{"formula": "the reaction CH3CH2CHC* → CH3CHCHC* + H* on Ru(10-15)", "xc": "r2SCAN+rVV10//rev-vdW-DF2", "remark": "not checked against measurements", "reaction energy (each species adsorbed separately) [eV]": -0.67}